First-principles data

According to MS-B86bl, TaNbMoAl9 (Cm) has a near-Fermi-level density of states (DOS, window half-width ≈ 0.4 eV) of 0.234 states/eV per atom, a spin polarization P close to the Fermi level of 15.46 % and a maximum local spin moment of 0.448 Bohr magnetons. At the PBEsol level, a neutral Co-on-Rh antisite in RhCo3N (Pm-3m) (40-atom cell) shows a near-Fermi-level density of states (DOS, window half-width ≈ 0.4 eV) of 1.207 states/eV per atom, a spin polarization P close to the Fermi level of -51.72 %, a net magnetic moment of the simulation cell (spin only) of 46.54 Bohr magnetons and a maximum local spin moment of 2.010 Bohr magnetons. According to HSE06, Mn3FeNi12 (Cmmm) has a near-Fermi-level density of states (DOS, window half-width ≈ 0.4 eV) of 0.222 states/eV per atom, a spin polarization P close to the Fermi level of -10.60 % and a maximum local spin moment of 3.892 Bohr magnetons. At the PBEsol level, neutral H in an interstitial position in Ca6YSe8 (Fm-3m) (calculated in a cell of 30 atoms) shows a near-Fermi-level density of states (DOS, window half-width ≈ 0.4 eV) of 0.277 states/eV per atom. At the PBEsol level, Au substituting for Ni (site 2 of 2) in Ni3GeS2Se2 (C2) (1 in 12) shows a near-Fermi-level density of states (DOS, window half-width ≈ 0.4 eV) of 0.727 states/eV per atom. According to PBEsol, Mg substituting for Sc in Ba3Sc2ZrO9 (P-3m1) (25% Mg) has a near-Fermi-level density of states (DOS, window half-width ≈ 0.4 eV) of 0.893 states/eV per atom. According to PBEsol, D019 WCo3 (P63/mmc) has a near-Fermi-level density of states (DOS, window half-width ≈ 0.4 eV) of 0.830 states/eV per atom, a spin polarization P close to the Fermi level of -5.08 % and a maximum local spin moment of 0.308 Bohr magnetons. At the HSE06 level, HfZr4MoN6 (P3m1) shows a near-Fermi-level density of states (DOS, window half-width ≈ 0.4 eV) of 0.297 states/eV per atom. At the r2SCAN level, a W dopant on a Mo site in UMoC2 (Pnma) (x_W = 25%) shows a near-Fermi-level density of states (DOS, window half-width ≈ 0.4 eV) of 0.936 states/eV per atom. At the PBEsol level, V substituting for Ta (4-fold site) in Ta10Ge5Si (F222) (1 in 20) shows a near-Fermi-level density of states (DOS, window half-width ≈ 0.4 eV) of 0.403 states/eV per atom. At the MS0 level, a neutral Ti-on-Zn antisite (next to 3 Ti and 8 Zn) in TiZn6 (R-3m) (28-atom cell) shows a near-Fermi-level density of states (DOS, window half-width ≈ 0.4 eV) of 0.461 states/eV per atom. At the PBEsol level, a Si dopant on a Ti site in delta′-Ti2N (I41/amd) (sublattice concentration 1/20) shows a near-Fermi-level density of states (DOS, window half-width ≈ 0.4 eV) of 0.484 states/eV per atom.